Simulation summary

PBE, unrelaxed predicts that NaPdF<sub>4</sub> in P2<sub>1</sub>/c has an average altermagnetic spin-splitting energy at the PBE level of 0.021 eV, a maximal altermagnetic spin-splitting energy at the GGA-PBE level of 0.10 eV and a largest PBE site magnetic moment of 0.39 μ_B.